Pt4Ag (R-3m) was studied in r2SCAN meta-GGA, where its bare conduction-electron plasma energy Ep equals 6.82 eV, its lowest of the three principal unscreened plasma energies equals 4.88 eV, its quasi-static Q_LSPR (−ε1/ε2) at 633 nm equals 0.94, its opaque-surface solar absorptance α_sol equals 23 %, its luminous transmittance T_lum for a 10 nm thin film equals 21 % and its width of the hyperbolic frequency range equals 0.00 eV. Within r2SCAN meta-GGA, MnIr4Al3 (Pmmm) is found to have a total magnetic moment per atom of 0.00 μ_B/atom. Within r2SCAN meta-GGA, Ni3RhSi2 (Pmc2_1) is found to have an ε′(633 nm) of 0.82 and an imaginary permittivity ε″ at 633 nm of 20. Ni5Rh4Zn (C2/m) was studied in r2SCAN meta-GGA, where its plasma frequency equals 4.50 eV, its rms electron group velocity at EF equals 3.07 ×10⁵ m/s, its ρ·λ equals 9.72 ×10⁻¹⁶ Ω m², its ωp,min equals 3.80 eV, its largest intraband plasma frequency equals 4.82 eV and its electrical resistivity times electron mean free path (ρ·λ) for transport along the best axis equals 8.34 ×10⁻¹⁶ Ω m². TlCaTeI (R3m) was studied in r2SCAN shifted to the HSE06 gap+SOC, where its calculated E_onset − Eg equals 0.63 eV, its photon energy hν at the 10 per micron onset of direct absorption equals 3.11 eV, its optical absorption coefficient for vertical transitions at a wavelength of 589 nm equals 0.00 per μm and its theoretical maximum power conversion efficiency of a 0.5 μm thick solar cell from direct absorption equals 6.1 %. HfZrAuZn (Amm2) was studied in r2SCAN meta-GGA, where its magnitude of e²qQ/h at the Zr site equals 25.5 MHz, its highest Zr NQR frequency equals 7.41 MHz, its Vzz at the Zn nucleus equals 6.66 ×10²¹ V/m², its EFG asymmetry parameter η at the Zn site equals 0.04, its magnitude of e²qQ/h at the Zn site equals 19.7 MHz and its highest Zn NQR frequency equals 5.89 MHz. Ni6GeSb (P4/mmm) was studied in r2SCAN meta-GGA, where its ε′(633 nm) equals -13 and its imaginary permittivity ε″ at 633 nm equals 24. Within r2SCAN meta-GGA, Mg17Zn11Si (Cm) is found to have a Vzz at the Si nucleus of -0.70 ×10²¹ V/m² and an EFG asymmetry parameter η at the Si site of 0.46. Within r2SCAN+rVV10, BaRhBiSb (Cmcm) is found to have a Bi 6p orbital occupancy per atom of 3.4, an occupied Bi 6p band center relative to the Fermi level of -3.08 eV, a Sb 5s orbital occupancy per atom of 1.7, an occupied Sb 5s band center relative to the Fermi level of -9.39 eV, a Sb 5p orbital occupancy per atom of 3.8 and an occupied Sb 5p band center relative to the Fermi level of -2.72 eV. Zr2GaSi (P2_1/m) was studied in r2SCAN meta-GGA, where its imaginary part of the interband dielectric function at 3 eV equals 14 and its imaginary part of the interband dielectric function at 5 eV equals 9.3. KSnBr2F (P21/m) was studied in r2SCAN+rVV10, where its calculated lowest direct bandgap equals 3.36 eV and its bandgap calculated with spin–orbit coupling (SOC) equals 3.19 eV. Within r2SCAN+rVV10, C8H20AuClN4O2 (C2/c) is found to have an n-type DOS effective mass of 5.0 m_e, an effective conduction band density of states (300 K) of 2.8e+20 cm^-3, an energy difference between the first and second conduction bands of 0.00 eV, a mh* of 8.8 m_e, a hole density-of-states effective mass of 10 m_e and an effective density of states for holes at T = 300 K of 8.1e+20 cm^-3.